DFT results

- Sc$_4$Rh$_2$Ga in R$\bar{3}$m, rhombohedral: vdW-DF3-opt1 density of states within about 0.2 eV of the Fermi energy 0.612 states/eV per atom
- MnCo$_4$(110) in I4/m, tetragonal, 7.7 Å thick: HSE12 density of states within about 0.2 eV of the Fermi energy 0.186 states/eV per atom, spin polarization P close to the Fermi level 12.34 %, maximum atom-resolved spin moment 4.022 Bohr magnetons
- MoVTe4 in Cm: mBEEF density of states within about 0.2 eV of the Fermi energy 0.422 states/eV per atom
- CoPt$_2$Ni$_2$Si$_4$, slab model of the (11$\bar{2}$0) surface, ~8 Å thick, outermost Co replaced by Mo: N12 density of states within about 0.2 eV of the Fermi energy 0.518 states/eV per atom
- NpCuPO in P4/nmm, (100) surface, 7.4 Å film: optPBE-vdW density of states within about 0.2 eV of the Fermi energy 1.321 states/eV per atom, spin polarization P close to the Fermi level 91.53 %, maximum atom-resolved spin moment 3.309 Bohr magnetons
- HfRu$_2$Si$_2$ in I4/mmm, tetragonal: r2SCAN+SOC density of states within about 0.2 eV of the Fermi energy 0.304 states/eV per atom
- ZrCoSi in Pnma, (001) surface, 14.1 Å film: GGA-PBEsol density of states within about 0.2 eV of the Fermi energy 0.830 states/eV per atom
- FeIr5 in Cm, (010) surface, 4.1 Å film: HSE density of states within about 0.2 eV of the Fermi energy 0.527 states/eV per atom, spin polarization P close to the Fermi level 12.64 %, maximum atom-resolved spin moment 3.660 Bohr magnetons
- CaMg4Ag2 in P42/mnm, (001) surface, 6.8 Å film: GGA-PBEsol (remark: doubtful) density of states within about 0.2 eV of the Fermi energy 0.552 states/eV per atom
- Ir2B3 in P63/mmc, (10-10) surface, 8.0 Å film: HSE density of states within about 0.2 eV of the Fermi energy 0.162 states/eV per atom
- ZrCo$_2$Ni$_4$ in I4/mmm, tetragonal: r²SCAN density of states within about 0.2 eV of the Fermi energy 0.859 states/eV per atom, spin polarization P close to the Fermi level -54.86 %, maximum atom-resolved spin moment 1.866 Bohr magnetons
- Sc2CoSi2 in C2/m, (010) surface, 5.9 Å film: DFT-LDA density of states within about 0.2 eV of the Fermi energy 0.978 states/eV per atom